First-principles data

Tl2PtIBr5 (I4mm, tetragonal) was studied in DFT (r2SCAN), where its cell volume per atom equals 32.2 Å3/atom. WPt2Cu (P4/mmm, tetragonal) (-1.5% (100) biaxial strain) was studied in rev-vdW-DF2, where its cell volume per atom equals 14.2 Å3/atom. HgSnZn2Te4 (C2/m, monoclinic) was studied in DFT (r2SCAN), where its average Hg-site bond length (6 nearest neighbors) equals 3.091 Å. Within PET-OMat-S (machine-learned potential), TiMoWAl (P4mm) is found to have a polycrystalline shear modulus in the Voigt-Reuss-Hill approximation of 78.45 GPa, an isotropic Young's modulus in the Voigt–Reuss–Hill (VRH) scheme of 204.4 GPa, a c11 of 267.0 GPa, a c12 of 135.7 GPa, a c13 of 137.4 GPa and a c33 of 212.5 GPa.